[phonons alone in PBEsol, at 300 K] CaGaC3 (space group P6/mmm): 300 K mean free path of conduction electrons = 15.2 nm